{"formula": "SiC", "sg": "R-3m", "xc": "PBE", "bulk modulus [GPa]": 191, "expt.": "SiC (3C, F-43m): bulk modulus 227 GPa (Raman)"}
{"formula": "indium gallium zinc oxide", "sg": "R3m", "case": "+2% [112̄0] uniaxial strain", "xc": "AM05", "mean electron effective mass [m_e]": 0.18, "expt.": "unstrained InGaZnO4 (amorphous): electron mass 0.34 m_e"}
{"formula": "GeSi₅C₆", "sg": "P3m1", "case": "using the PbSi₅C₆ cell parameters", "xc": "GFN1-xTB (tight binding)", "calculated smallest direct gap [eV]": 3.071}
{"formula": "ZrTaGe₂", "sg": "Pmmm", "xc": "PBEsol", "remark": "doubtful: it includes the strain energy of another functional's geometry", "formation energy [eV/atom]": -0.38}